Calculated properties

At the r²SCAN+rVV10 level, C4H14CdCl2N2O5S (space group No. 4) shows a B_0 of 27 GPa.

At the r2SCAN meta-GGA level, Sn2Pd6Ca3 (space group No. 229) shows an elastic stiffness constant C11 of 91.6 GPa, an elastic stiffness constant C12 of 53.2 GPa and an elastic stiffness constant C44 of 45.0 GPa.